| compound | space group | theory | bulk modulus B [GPa] |
|---|---|---|---|
| BaSb2Sn2 | R-3m, rhombohedral | r²SCAN+rVV10 | 39 |
| Al2Ca3 | C2/c, monoclinic | r2SCAN | 34 |
| AlAu2Pd2 | I4/mmm, tetragonal | r2SCAN | 163 |
| La6SbS5 | C2/m | r²SCAN+rVV10 | 80 |
| Al9La5 | R-3m, rhombohedral | r2SCAN | 65 |
| ordered Sn2.5Ge0.5Sb2 | I4/mmm, tetragonal | r²SCAN+rVV10 | 62 |
| CaCoIn4 | Pmma, orthorhombic | r2SCAN | 57 |
| Al2NbPd3 | P4/mmm, tetragonal | r2SCAN | 184 |